DFT results

optPBE-vdW predicts that a neutral As-on-Cu antisite (12-fold site) in CaCu6As2 (space group P4/mmm) (36-atom cell, from the pure elements) (remark: doubtful: it includes the strain energy of another functional's geometry) has a formation energy E$_{f}$ of -0.02 eV. r2SCAN gives a neutral vacancy on the oxygen sublattice ($\mathrm{V_{O}}$) (site 3 of 4) in Cd1 O7 Zn6 (space group Imm2) (28-atom supercell, referenced to the pure elements) a formation energy E$_{f}$ of 3.58 eV. PBEsol predicts that a neutral Au-on-Sn antisite (next to 4 Au, 3 Sb and 3 Sn) in Au2InSn2Sb (space group R3m) (24-atom cell, from the pure elements) (remark: doubtful) has a formation energy E$_{f}$ of 0.13 eV. HSE06 predicts that a neutral tungsten antisite on the selenium site ($\mathrm{W_{Se}}$) (next to 2 Mo and 1 V) in Mo2 Se8 V1 W1 (space group Pmm2) (24-atom supercell, referenced to the pure elements) (remark: doubtful: it includes the strain energy of another functional's geometry) has a formation energy E$_{f}$ of 4.09 eV. PET-OMAD-S (machine-learned potential) predicts that a neutral vacancy on the palladium sublattice ($\mathrm{V_{Pd}}$) (site 1 of 3) in Pd12 Sr1 (space group Immm) (palladium-rich, 26 atoms/cell) has a formation energy E$_{f}$ of 1.37 eV. PET-OMat-S+D3(BJ) (machine-learned potential) predicts that a neutral vacancy on the niobium sublattice ($\mathrm{V_{Nb}}$) in Br3 Nb1 Te1 (space group P2/c) (40-atom supercell, referenced to the pure elements) has a formation energy E$_{f}$ of 3.15 eV. HSE06 gives a neutral tin antisite on the selenium site ($\mathrm{Sn_{Se}}$) (site 1 of 3) in Sc6 Se5 Sn1 (space group C2/m) (36-atom supercell, referenced to the pure elements) (remark: doubtful: it includes the strain energy of another functional's geometry) a formation energy E$_{f}$ of 1.92 eV. LAK predicts that a neutral vacancy on the silver sublattice ($\mathrm{V_{Ag}}$) in Ag1 Ga2 Li1 S4 (space group I-4) (32-atom supercell, referenced to the pure elements) (remark: doubtful: it includes the strain energy of another functional's geometry) has a formation energy E$_{f}$ of 1.70 eV. r2SCAN+rVV10 predicts that a neutral vacancy on the thallium sublattice ($\mathrm{V_{Tl}}$) (site 2 of 2) in Cs1 I4 Rb1 Tl2 (space group P2/m) (32-atom supercell, referenced to the pure elements) has a formation energy E$_{f}$ of 2.35 eV. r2SCAN predicts that a neutral As-on-Ga antisite (site 4 of 4) in Ga8P7As (space group Fmm2) (32-atom cell, from the pure elements) has a formation energy E$_{f}$ of 2.86 eV. MACE-MPA-0 (machine-learned potential) gives a neutral Co vacancy (site 3 of 4) in Ta3WCo8 (space group P3m1) (36-atom cell, from the pure elements) a formation energy E$_{f}$ of 2.01 eV. SOGGA gives a neutral vacancy on the cadmium sublattice ($\mathrm{V_{Cd}}$) (site 4 of 5) in Cd5 S8 Zn3 (space group P3m1) (48-atom supercell, referenced to the pure elements) (remark: doubtful: it includes the strain energy of another functional's geometry) a formation energy E$_{f}$ of 3.96 eV. r2SCAN predicts that a neutral zinc antisite on the gallium site ($\mathrm{Zn_{Ga}}$) in Ba1 Ga1 Zn1 (space group P6$_{3}$/mmc) (24-atom supercell, referenced to the pure elements) has a formation energy E$_{f}$ of 0.56 eV. r2SCAN predicts that a neutral Au vacancy (12-fold site) in Au7AgSn2Sb2 (space group C2/m) (24-atom cell, from the pure elements) (remark: doubtful: it includes the strain energy of another functional's geometry) has a formation energy E$_{f}$ of 0.67 eV. HSE06 predicts that a neutral vacancy on the phosphorus sublattice ($\mathrm{V_{P}}$) (site 3 of 4) in Al5 P4 Sb1 (space group Cm) (30-atom supercell, referenced to the pure elements) (remark: doubtful: it includes the strain energy of another functional's geometry) has a formation energy E$_{f}$ of 4.92 eV. HSE06 gives a neutral vacancy on the titanium sublattice ($\mathrm{V_{Ti}}$) in Mg2 O7 Sr1 Ti2 (space group Imm2) (24-atom supercell, referenced to the pure elements) (remark: doubtful: it includes the strain energy of another functional's geometry) a formation energy E$_{f}$ of 16.43 eV.